Q: What does ωB97M-V//ωB97X-D3(BJ) give for the gas-phase dissociation Ru(allyl)Cl(CO)⁺ → RuCl(CO) + allyl⁺ (remark: not checked against measurements; a ground state's spin is unsure)?
A: The reaction energy for dissociation at 0 K is 2.98 eV.